When ZnAu2O4 in I41/amd, no. 141 is calculated with r²SCAN with the gap of HSE06, with independent particles, the maximum refractive index over all polarization directions at a wavelength of 633 nm is 2.53. We ran r²SCAN with the gap of HSE06, with independent particles on ZnAlSbTe in Pmn21 and found that its maximum refractive index over all polarization directions at a wavelength of 633 nm is 3.31. We ran r²SCAN with the gap of HSE06, with independent particles on HP-bismuth oxide in P31c, no. 159 and found that its maximum refractive index over all polarization directions at a wavelength of 633 nm is 2.62. We ran r²SCAN with the gap of HSE06, with independent particles on BaTiO3 in Amm2 and found that its maximum refractive index over all polarization directions at a wavelength of 633 nm is 2.30.